Valence-band holes in C8HCsN4O2 (P-1) was studied in r2SCAN+SOC, where its S at carrier concentration 1e+18 cm⁻³ and T = 300 K equals 679 μV/K, its S at carrier concentration 1e+19 cm⁻³ and T = 300 K equals 481 μV/K, its S at carrier concentration 1e+20 cm⁻³ and T = 300 K equals 284 μV/K and its S at carrier concentration 1e+21 cm⁻³ and T = 300 K equals 102 μV/K. Electron carriers in ullmannite-type BiIrSe was studied in r2SCAN+SOC (remark: The undoped crystal's own electrons and holes change the coefficient by 10 μV/K or more up to 10¹⁸ per cm³ at 600 K and up to 10¹⁹ at 900 K, and the second set's often at heavier doping and lower temperature too. Those values hang on the gap, and on giving electrons and holes the same relaxation time. r2SCAN usually makes a gap too narrow. HSE06 gives these bands a gap of 1.00 eV), where its S at carrier concentration 1e+18 cm⁻³ and T = 300 K equals -511 μV/K, its S at carrier concentration 1e+19 cm⁻³ and T = 300 K equals -316 μV/K, its S at carrier concentration 1e+20 cm⁻³ and T = 300 K equals -144 μV/K and its S at carrier concentration 1e+21 cm⁻³ and T = 300 K equals -61 μV/K. Within r2SCAN+SOC, electron carriers in Sr2Bi2O2Te3 (C2/m) (remark: The undoped crystal's own electrons and holes change the coefficient by 10 μV/K or more up to 10¹⁸ per cm³ at 600 K and up to 10¹⁹ at 900 K, and the second set's often at heavier doping and lower temperature too. Those values, of which some even have their sign reversed, hang on the gap, and on giving electrons and holes the same relaxation time. r2SCAN usually makes a gap too narrow. HSE06 gives these bands a gap of 0.84 eV) is found to have a S at carrier concentration 1e+18 cm⁻³ and T = 300 K of -578 μV/K, a S at carrier concentration 1e+19 cm⁻³ and T = 300 K of -384 μV/K, a S at carrier concentration 1e+20 cm⁻³ and T = 300 K of -211 μV/K and a S at carrier concentration 1e+21 cm⁻³ and T = 300 K of -75 μV/K. Within HSE06+SOC, holes in SrCaCr2O8 (I-4m2) (remark: The holes are so heavy that they may hop rather than move in bands, which the calculation assumes) is found to have a S at carrier concentration 1e+18 cm⁻³ and T = 300 K of 740 μV/K, a S at carrier concentration 1e+19 cm⁻³ and T = 300 K of 542 μV/K, a S at carrier concentration 1e+20 cm⁻³ and T = 300 K of 347 μV/K and a S at carrier concentration 1e+21 cm⁻³ and T = 300 K of 176 μV/K. Holes in SrAl2(P2O7)2 (P-1) was studied in r2SCAN+SOC (remark: The holes are so heavy that they may hop rather than move in bands, which the calculation assumes), where its S at carrier concentration 1e+18 cm⁻³ and T = 300 K equals 733 μV/K, its S at carrier concentration 1e+19 cm⁻³ and T = 300 K equals 534 μV/K, its S at carrier concentration 1e+20 cm⁻³ and T = 300 K equals 336 μV/K and its S at carrier concentration 1e+21 cm⁻³ and T = 300 K equals 143 μV/K. Electrons in BaSi2B2O8 (Pnma) was studied in r2SCAN+SOC, where its S at carrier concentration 1e+18 cm⁻³ and T = 300 K equals -411 μV/K, its S at carrier concentration 1e+19 cm⁻³ and T = 300 K equals -220 μV/K and its S at carrier concentration 1e+20 cm⁻³ and T = 300 K equals -72 μV/K. Electrons in Ca4SeS3 (P4/mmm) was studied in r2SCAN+SOC, where its S at carrier concentration 1e+18 cm⁻³ and T = 300 K equals -501 μV/K, its S at carrier concentration 1e+19 cm⁻³ and T = 300 K equals -305 μV/K, its S at carrier concentration 1e+20 cm⁻³ and T = 300 K equals -128 μV/K and its S at carrier concentration 1e+21 cm⁻³ and T = 300 K equals -33 μV/K. Holes in BaAgAuSiTe4 (C2) was studied in HSE06+SOC, where its S at carrier concentration 1e+18 cm⁻³ and T = 300 K equals 406 μV/K, its S at carrier concentration 1e+19 cm⁻³ and T = 300 K equals 210 μV/K and its S at carrier concentration 1e+20 cm⁻³ and T = 300 K equals 60 μV/K. Within HSE06+SOC, holes in SrMg2N2 (P-3m1) is found to have a S at carrier concentration 1e+18 cm⁻³ and T = 300 K of 665 μV/K, a S at carrier concentration 1e+19 cm⁻³ and T = 300 K of 468 μV/K, a S at carrier concentration 1e+20 cm⁻³ and T = 300 K of 276 μV/K and a S at carrier concentration 1e+21 cm⁻³ and T = 300 K of 111 μV/K. Within r2SCAN+SOC, holes in Bi3O2S3 (I4/mmm) (remark: The undoped crystal's own electrons and holes change the coefficient by 10 μV/K or more up to 10¹⁹ per cm³ at 300 K, up to 10²⁰ at 600 K and up to 10²¹ at 900 K, and the second set's often at heavier doping and lower temperature too. Those values, of which some even have their sign reversed, hang on the gap, and on giving electrons and holes the same relaxation time. r2SCAN usually makes a gap too narrow. HSE06 gives these bands a gap of 0.36 eV) is found to have a S at carrier concentration 1e+18 cm⁻³ and T = 300 K of -174 μV/K, a S at carrier concentration 1e+19 cm⁻³ and T = 300 K of -1 μV/K, a S at carrier concentration 1e+20 cm⁻³ and T = 300 K of 209 μV/K and a S at carrier concentration 1e+21 cm⁻³ and T = 300 K of 82 μV/K. Electron carriers in Ag2Se (Pnma) was studied in HSE06+SOC, where its S at carrier concentration 1e+18 cm⁻³ and T = 300 K equals -372 μV/K, its S at carrier concentration 1e+19 cm⁻³ and T = 300 K equals -184 μV/K and its S at carrier concentration 1e+20 cm⁻³ and T = 300 K equals -45 μV/K. Electron carriers in Y3AgO6 (P-1) was studied in r2SCAN+SOC (remark: The undoped crystal's own electrons and holes change the coefficient by 10 μV/K or more up to 10¹⁸ per cm³ at 900 K, and the second set's often at heavier doping and lower temperature too. Those values hang on the gap, and on giving electrons and holes the same relaxation time. r2SCAN usually makes a gap too narrow. HSE06 gives these bands a gap of 2.47 eV), where its S at carrier concentration 1e+18 cm⁻³ and T = 300 K equals -590 μV/K, its S at carrier concentration 1e+19 cm⁻³ and T = 300 K equals -393 μV/K, its S at carrier concentration 1e+20 cm⁻³ and T = 300 K equals -204 μV/K and its S at carrier concentration 1e+21 cm⁻³ and T = 300 K equals -68 μV/K. Electron carriers in GeBr2F10 (P21/c) was studied in HSE06+SOC, where its S at carrier concentration 1e+18 cm⁻³ and T = 300 K equals -590 μV/K, its S at carrier concentration 1e+19 cm⁻³ and T = 300 K equals -392 μV/K, its S at carrier concentration 1e+20 cm⁻³ and T = 300 K equals -201 μV/K and its S at carrier concentration 1e+21 cm⁻³ and T = 300 K equals -60 μV/K. Electron carriers in SiSe (Cmc21) was studied in HSE06+SOC, where its S at carrier concentration 1e+18 cm⁻³ and T = 300 K equals -435 μV/K, its S at carrier concentration 1e+19 cm⁻³ and T = 300 K equals -244 μV/K, its S at carrier concentration 1e+20 cm⁻³ and T = 300 K equals -100 μV/K and its S at carrier concentration 1e+21 cm⁻³ and T = 300 K equals -27 μV/K. Within HSE06+SOC, valence-band holes in CdGaPS (R3m) is found to have a S at carrier concentration 1e+18 cm⁻³ and T = 300 K of 477 μV/K, a S at carrier concentration 1e+19 cm⁻³ and T = 300 K of 290 μV/K, a S at carrier concentration 1e+20 cm⁻³ and T = 300 K of 136 μV/K and a S at carrier concentration 1e+21 cm⁻³ and T = 300 K of 37 μV/K. Electrons in ZnP4 (P41212) was studied in HSE06+SOC, where its S at carrier concentration 1e+18 cm⁻³ and T = 300 K equals -611 μV/K, its S at carrier concentration 1e+19 cm⁻³ and T = 300 K equals -413 μV/K, its S at carrier concentration 1e+20 cm⁻³ and T = 300 K equals -223 μV/K and its S at carrier concentration 1e+21 cm⁻³ and T = 300 K equals -79 μV/K. Within HSE06+SOC, electron carriers in Ag2MgSnTe4 (I-42m) is found to have a S at carrier concentration 1e+18 cm⁻³ and T = 300 K of -228 μV/K, a S at carrier concentration 1e+19 cm⁻³ and T = 300 K of -100 μV/K and a S at carrier concentration 1e+20 cm⁻³ and T = 300 K of -70 μV/K. Within HSE06+SOC, electron carriers in 1T-SnSeS is found to have a S at carrier concentration 1e+18 cm⁻³ and T = 300 K of -545 μV/K, a S at carrier concentration 1e+19 cm⁻³ and T = 300 K of -348 μV/K, a S at carrier concentration 1e+20 cm⁻³ and T = 300 K of -165 μV/K and a S at carrier concentration 1e+21 cm⁻³ and T = 300 K of -41 μV/K. Within HSE06+SOC, electron carriers in YGaTe3 (Ama2) is found to have a S at carrier concentration 1e+18 cm⁻³ and T = 300 K of -355 μV/K, a S at carrier concentration 1e+19 cm⁻³ and T = 300 K of -169 μV/K, a S at carrier concentration 1e+20 cm⁻³ and T = 300 K of -55 μV/K and a S at carrier concentration 1e+21 cm⁻³ and T = 300 K of -29 μV/K. Within HSE06+SOC, electron carriers in Sc6MoO12 (R-3) (remark: The electrons are so heavy that they may hop rather than move in bands, which the calculation assumes) is found to have a S at carrier concentration 1e+18 cm⁻³ and T = 300 K of -743 μV/K, a S at carrier concentration 1e+19 cm⁻³ and T = 300 K of -544 μV/K, a S at carrier concentration 1e+20 cm⁻³ and T = 300 K of -346 μV/K and a S at carrier concentration 1e+21 cm⁻³ and T = 300 K of -144 μV/K. Holes in TiRuGe (Ima2) was studied in r2SCAN+SOC (remark: The undoped crystal's own electrons and holes change the coefficient by 10 μV/K or more up to 10²¹ per cm³ at 300 K, up to 10²¹ at 600 K and up to 10²¹ at 900 K, and the second set's often at heavier doping and lower temperature too. Those values, of which some even have their sign reversed, hang on the overlap, and on giving electrons and holes the same relaxation time. HSE06 gives these bands no gap), where its S at carrier concentration 1e+18 cm⁻³ and T = 300 K equals 1 μV/K, its S at carrier concentration 1e+19 cm⁻³ and T = 300 K equals 1 μV/K, its S at carrier concentration 1e+20 cm⁻³ and T = 300 K equals 1 μV/K and its S at carrier concentration 1e+21 cm⁻³ and T = 300 K equals 2 μV/K. Electron carriers in YBiO3 (C2/m) was studied in r2SCAN+SOC, where its S at carrier concentration 1e+18 cm⁻³ and T = 300 K equals -546 μV/K, its S at carrier concentration 1e+19 cm⁻³ and T = 300 K equals -349 μV/K, its S at carrier concentration 1e+20 cm⁻³ and T = 300 K equals -165 μV/K and its S at carrier concentration 1e+21 cm⁻³ and T = 300 K equals -48 μV/K. Within HSE06+SOC, electron carriers in CaIn2 (P63/mmc) is found to have a S at carrier concentration 1e+18 cm⁻³ and T = 300 K of -12 μV/K, a S at carrier concentration 1e+19 cm⁻³ and T = 300 K of -12 μV/K, a S at carrier concentration 1e+20 cm⁻³ and T = 300 K of -13 μV/K and a S at carrier concentration 1e+21 cm⁻³ and T = 300 K of -19 μV/K. Within HSE06+SOC, valence-band holes in Sc2SeS2 (Immm) is found to have a S at carrier concentration 1e+18 cm⁻³ and T = 300 K of 402 μV/K, a S at carrier concentration 1e+19 cm⁻³ and T = 300 K of 221 μV/K, a S at carrier concentration 1e+20 cm⁻³ and T = 300 K of 126 μV/K and a S at carrier concentration 1e+21 cm⁻³ and T = 300 K of 54 μV/K.